β-Co2P2O7, (110) surface, 5.0 Å thick
functional: PBEsol+DMFT
largest lasting moment of a d shell in the paramagnet: 2.924 μB
largest instantaneous moment of a d shell: 2.938 μB

RuAgCuO4 [Imma, #74]
functional: PBEsol+DMFT
largest lasting moment of a d shell in the paramagnet: 2.294 μB
largest instantaneous moment of a d shell: 2.621 μB

Fe6PtNi2 [C2/m], (100) surface, 10.5 Å film
functional: PBEsol+DMFT
largest lasting moment of a d shell in the paramagnet: 2.795 μB
largest instantaneous moment of a d shell: 2.916 μB

FeCu8 [I4/mmm, #139]
functional: PBEsol+DMFT
remark: not the ground state
largest lasting moment of a d shell in the paramagnet: 2.415 μB
largest instantaneous moment of a d shell: 2.610 μB

Y2Rh2In [Immm]
functional: PBEsol+DMFT
largest lasting moment of a d shell in the paramagnet: 0.029 μB
largest instantaneous moment of a d shell: 1.179 μB
mass enhancement of the quasiparticles: 1.045

Co23B6 [Fm-3m]
functional: PBEsol+DMFT
largest lasting moment of a d shell in the paramagnet: 1.170 μB
largest instantaneous moment of a d shell: 1.757 μB

FeCo2Al8 [Immm, #71], neutral vacant aluminum site (11-fold site), supercell size: 33 atoms
functional: PBEsol+DMFT
remark: not the ground state
largest lasting moment of a d shell in the paramagnet: 1.165 μB
largest instantaneous moment of a d shell: 1.928 μB

Cr2O3 [Immm, #71], (010) surface, 3.9 Å thick
functional: PBEsol+DMFT
remark: not the ground state
largest lasting moment of a d shell in the paramagnet: 2.886 μB
largest instantaneous moment of a d shell: 3.032 μB